Calculated properties

| compound | space group | system | theory | Q_Bader(As), q = +3 [e] | Q_Bader(As), q = +1 [e] | Q_Bader(As), q = -1 [e] |
|---|---|---|---|---|---|---|
| rhombohedral LaAlO3 | R-3c | interstitial As | r2SCAN | 1.75 | 0.77 | -0.57 |